Simulation summary

- a-InGaZnO4 (low density, 5.53 g/cc), O atom (neighbours Ga at 1.85 Å (which has 4 O), Ga at 1.88 Å (4 O), In at 2.11 Å (5 O); 2.6 Å from the defect) at an O vacancy holding one H (charge -1; as H on metal; the missing O was bonded to 2 In and 1 Ga; nearest metals Ga at 2.0 Å, In at 2.6 Å, In at 2.9 Å, Ga at 2.9 Å and Zn at 3.3 Å): r²SCAN (remark: not checked against measurements; a learned potential made the glass; metals trap two of the electrons, and in HSE06 such forms are almost never as stable as charge +1; without the cell's charged background, about 0.2 eV higher per unit of positive charge; with the core hole its sign may differ) initial-state ΔBE(O 1s) vs. the O mean in the defect-free film 0.13 eV, change in the atom's initial-state O 1s binding energy on introducing the defect 0.47 eV